First-principles data

crystal  system  functional  remark  As 4p AO contribution to the excess-electron MO (optimized anion) [%]  N 2p AO contribution to the excess-electron MO (optimized anion) [%]  added-electron orbital character not attributable to occupied free-atom shells (geometry-optimized anion) [%]  r_rms (added-electron orbital, anion at its optimized geometry) [angstrom]
gaseous AsH2(NEtMe)  name: (ethylmethylamino)arsine  ωB97M-V//ωB97X-D3(BJ)  the ion is at best metastable  70  17  6  2.2